First-principles data

formula, space group, functional, calculated E_gap [eV]
Nb3O12Rb4Sb, R-3m, G0W0 with spin-orbit coupling, 3.5